Computed values

hydroxylated monoclinic HfO2(001) surface (7.6 bridging OH/nm²), Hf atom (in C8H25HfN4; bonded to 4 N, and to 2 O of the surface) of reacted Hf(NMe2)4 (turned into C8H25HfN4 (with H from the slab, on Hf and O)), coverage 0.95 per nm² by HSE06 ΔSCF on r²SCAN+rVV10 geometries (remark: its lab check passed, but had no case like this; its calibration, in a metal, may not carry over; other products may be lower; less sure for a transition metal in a compound) → binding energy E_b of the hafnium 4f7/2 level with respect to the vacuum level of the surface without adsorbates (calibrated to one measured line) 21.13 eV
amorphous SiO2 with 4.1 OH per nm², Hf atom (in C3H8HfN; bonded to N, and to 4 O of the surface) of the adsorbed product of the step O-H* + (O)2Hf(NEtMe)2* → (O)3Hf(NEtMe)* + HNEtMe (earlier: Hf(NEtMe)4 binds at O-H and loses NEtMe as HNEtMe, then the grafted group loses NEtMe as HNEtMe to another O-H), coverage 0.69 per nm² by HSE06 ΔSCF on r²SCAN+rVV10 geometries (remark: its lab check passed, but had no case like this; one small patch, and a learned potential made the glass; the surface is metastable, as it has a lower form; its calibration, in a metal, may not carry over; the product may have lower forms; less sure for a transition metal in a compound) → binding energy E_b of the hafnium 4f7/2 level with respect to the vacuum level of the surface without adsorbates (calibrated to one measured line) 22.47 eV
germanium (100) surface in the 2×1 reconstruction with one hydrogen atom bonded to each dimer atom, Hf atom (in C6H18HfN3; bonded to 3 N, and to Ge of the surface) of the adsorbed product of the step Ge-H* + Hf(NMe2)4 → Ge-Hf(NMe2)3* + HNMe2, coverage 0.78 per nm² by r²SCAN ΔSCF on r²SCAN+rVV10 geometries (remark: its lab check passed, but had no case like this; its calibration, in a metal, may not carry over; the product may have lower forms; less sure, as electrons probably drifted into a level that the hole pulls down; less sure for a transition metal in a compound) → binding energy E_b of the hafnium 4f7/2 level with respect to the vacuum level of the surface without adsorbates (calibrated to one measured line) 20.04 eV
β-Si3N4(0001) with 6.0 NH2 and 6.0 NH per nm², Hf atom (in C12H30HfN3; bonded to 3 N, and to 2 N of the surface) of the adsorbed product of the step N-H* + Hf(NEt2)4 → N-Hf(NEt2)3* + HNEt2, coverage 0.67 per nm² by r²SCAN ΔSCF on r²SCAN+rVV10 geometries (remark: its lab check passed, but had no case like this; its calibration, in a metal, may not carry over; the product may have lower forms; less sure for a transition metal in a compound) → binding energy E_b of the hafnium 4f7/2 level with respect to the vacuum level of the surface without adsorbates (calibrated to one measured line) 19.33 eV
hydroxylated monoclinic ZrO2(-111) surface (4.5 bridging OH/nm²), Hf atom (in C11H24HfN3; bonded to 3 N and 5 C, and to O of the surface) of reacted HfCp(NMe2)3 (turned into C11H24HfN3 (with H from the slab, on O)), coverage 0.75 per nm² by HSE06 ΔSCF on r²SCAN+rVV10 geometries (remark: its lab check passed, but had no case like this; its calibration, in a metal, may not carry over; other products may be lower; less sure for a transition metal in a compound) → binding energy E_b of the hafnium 4f7/2 level with respect to the vacuum level of the surface without adsorbates (calibrated to one measured line) 20.48 eV
clean rutile SnO2(110), Hf atom (in Cl3Hf; bonded to 3 Cl, and to 3 O of the surface) of the adsorbed product of the step HfCl4 → HfCl3* + Cl*, coverage 0.78 per nm² by r²SCAN ΔSCF on r²SCAN+rVV10 geometries (remark: its lab check passed, but had no case like this; its calibration, in a metal, may not carry over; the product may have lower forms; less sure for a transition metal in a compound) → binding energy E_b of the hafnium 4f7/2 level with respect to the vacuum level of the surface without adsorbates (calibrated to one measured line) 23.55 eV